According to r²SCAN+rVV10, Cs3BP2 in Immm has a crystallographic density Dx of 3.57 g cm⁻³, an energy relative to competing phases of 19 meV per atom and a cohesive energy Ec of 3.20 eV/atom. When Cs3BP2 (phase not stated) is measured, the density is 3.548 g/cm³ (single crystal, calculated from X-ray cell).